{"formula": "YCuSi₂", "sg": "Cmcm, No. 63", "case": "(131) slab", "xc": "DFT-r2SCAN", "work function [eV]": 4.30}